| Crystal | Case | Functional | Remark | Smallest bond length d(O–Zr) [Å] | d<sub>max</sub>(O–Zr) [Å] | Substrate–adsorbate bond distance d(O–Si) [Å] |
|---|---|---|---|---|---|---|
| hydroxylated monoclinic ZrO<sub>2</sub>(-111) surface (4.5 bridging OH/nm²) | surface O atom (bonded to 3 Zr, and to Si of the adsorbate; 1.1 Å below the adsorbate-free surface's top heavy atom) beside intact adsorbed SiH4, adsorbed at an areal density of 0.75/nm² | r²SCAN+rVV10 | a bond of the surface opens | 2.20 | 2.28 | 1.81 |